DFT results

Formula, Symmetry, Theory, Refractive index, Birefringence
RbCaRhH6, F-43m, "r2SCAN, of the electrons alone, at long wavelengths", 1.879, 0.000
LiLaCdSb2, P3m1, "r2SCAN, of the electrons alone, at long wavelengths", 3.718, 0.032
zinc cadmium thiocyanate, P1̄, "r2SCAN, of the electrons alone, at long wavelengths", 1.861, 0.431
delafossite CuAlO2, R-3m, "r2SCAN, of the electrons alone, at long wavelengths", 2.290, 0.358
Na2Zr(O2)3, P-62m, "r2SCAN, of the electrons alone, at long wavelengths", 1.604, 0.108
Bi₂MgO₆Te, R3, "r2SCAN, of the electrons alone, at long wavelengths", 2.090, 0.136
YRbSe₂, R3̄m, "r2SCAN, of the electrons alone", 2.220, 0.253
Ac2MgO4, I4/mmm, "r2SCAN, of the electrons alone, at long wavelengths", 2.065, 0.046